Computed values

compound; space group; system; theory; remark; result
ScMn₆Sn₆; P6/mmm; -; DFT (r2SCAN); -; calculated E_gap 0.00 eV
Fe14CoGa; Cmmm; wavelength: 633, thickness: 10; r²SCAN, for the best-conducting or the mean polarisation; above a zero of ε1 at 3.07 eV that is too damped to count; lowest plasmon energy for the most conductive or the average polarisation 16.32 eV
Cu₂HgIn₂S₅; Cm; -; DFT (r2SCAN); -; "shear modulus G 24 GPa; Young's modulus E 64 GPa"
HoCrTeO6; P-31c; -; Meep, on r²SCAN+U+rVV10 with the gap of HSE06; -; "WGP ER (λ = 248 nm) 2.5 dB; wire-grid transmittance T at λ = 248 nm 91 %"
Pt9In2Pb; P4/mmm; -; DFT (r2SCAN); -; "ρ 18.38 g cm⁻³; decomposition energy ΔE_d (compound minus competing phases) 4 meV per atom; cohesion energy 5.21 eV per atom; density of states at the Fermi level 0.65 per eV per atom"
double perovskite lanthanum magnesium titanate; -; -; r²SCAN+U; -; compression modulus 158 GPa
Ho5NiPb3; P63/mcm; -; DFT (r2SCAN); 4f levels left out; calculated E_gap 0.00 eV
Sc5S6; C2/m; -; DFT (PBEsol); -; formation energy from the elements -2.06 eV per atom
K₃SiTe₃; C2/m; -; r²SCAN's bands fitted to HSE06's (with spin-orbit coupling); -; E_g used (HSE06+SOC) 2.54 eV
ZrTiCo; Pnma; (201) surface, no spin; DFT (r2SCAN); -; surface formation energy 2.09 J/m²
K2Pd2Sn; Immm; -; r²SCAN+rVV10; -; formation energy from the elements -0.22 eV per atom
TaNbCu₂Al₂(302) slab; Amm2; -; DFT (r2SCAN); -; surface formation energy 2.47 J/m²